Simulation summary

| formula | symmetry | case | functional | remark | result |
|---|---|---|---|---|---|
| sapphire (Al₂O₃) | - | Si-C pair (Si_Al–C_O), charge 0, spin 1/2, about C1 symmetry, nucleus: O with 4 Al at 1.86 to 1.97 Å, 2.73 Å from the atom with the most spin | DD-PBE0 on HSE06 geometries | - | ¹⁷O hyperfine coupling (A_xx + A_yy + A_zz)/3 -28.8 MHz; ¹⁷O anisotropic hfi parameter (A∥ − a)/2 -5.75 MHz; ¹⁷O nuclear quadrupole coupling e²Qq/h 2.36 MHz; site spin magnetisation (Voronoi-cell integration) 0.039 electrons |
| monoclinic O₂Zr | No. 14 | H-Nb pair (Hᵢ–Nb_Zr), charge -1, spin 1/2, about C1 symmetry, nucleus: O with 2 Zr at 2.03 to 2.14 Å and 1 Nb at 2.08 Å, 2.08 Å from the atom with the most spin | PBEsol on HSE06 geometries | - | ¹⁷O hyperfine coupling (A_xx + A_yy + A_zz)/3 5.13 MHz; ¹⁷O anisotropic hfi parameter (A∥ − a)/2 -2.62 MHz; ¹⁷O nuclear quadrupole coupling e²Qq/h -0.97 MHz; site spin magnetisation (Voronoi-cell integration) 0.036 electrons |
| monoclinic HfO2 | P21/c | Ag on Hf's site, charge 0, spin 1/2, about C1 symmetry, nucleus: O with 1 Ag at 1.97 Å and 2 Hf at 2.09 to 2.12 Å, 2.76 Å from the atom with the most spin | DD-PBE0 on HSE06 geometries | - | ¹⁷O hyperfine coupling (A_xx + A_yy + A_zz)/3 -6.45 MHz; ¹⁷O anisotropic hfi parameter (A∥ − a)/2 -3.97 MHz; ¹⁷O nuclear quadrupole coupling e²Qq/h -7.07 MHz; site spin magnetisation (Voronoi-cell integration) 0.021 electrons |
| ordered Hf₀.₅Zr₀.₅O₂ | No. 7 | La-La pair (La_Zr–La_Hf), polar orthorhombic phase, Hf and Zr in alternate (001) planes, charge -1, spin 1/2, about C1 symmetry, nucleus: O with 2 Hf at 2.14 to 2.21 Å, 1 O at 2.26 Å and 1 Zr at 2.26 Å, with the most spin | r²SCAN on HSE06 geometries | this charge is never the stable one; the defect's images may have set the spin's place; in a test radical the isotropic part was over 25% off the all-electron value | ¹⁷O hyperfine coupling (A_xx + A_yy + A_zz)/3 -83.6 MHz; ¹⁷O anisotropic hfi parameter (A∥ − a)/2 -82.0 MHz |